DFT results

An O atom (bonded to 1 In, 2 Ga and 1 Zn; to 2 Ga and 1 Zn without the defect; 3.97 Å from the defect) at interstitial H (charge -1; as a hydroxyl; nearest metals Ga at 2.3 Å, Zn at 2.5 Å, Zn at 2.6 Å, In at 3.0 Å and Zn at 3.1 Å) in non-crystalline InGaZnO4 formed by cooling at 3 kelvin per picosecond was studied in HSE06 on r²SCAN geometries (remark: such values missed their lab check; a learned potential made the glass; it may ionize in a larger cell; metals trap two of the electrons, and in HSE06 such forms are almost never as stable as charge +1), where its quadrupole coupling C_Q of ¹⁷O equals -3.02 MHz.